DFT results

a single Al adatom at an A step (with a square microfacet) of Cu(111) by transition-state theory on RPBE with r²SCAN+rVV10's prefactor (remark: the same calculation in r2SCAN+rVV10 missed its lab check on barriers; the prefactor is assumed, and may be tenfold off; only a scale, as the barrier is under 3 kT) -> k_ex,down per path (T = 100 °C) 1.5e+11 s⁻¹, k_ex,down per path (T = 250 °C) 3.5e+11 s⁻¹, k_ex,down per path (T = 400 °C) 5.5e+11 s⁻¹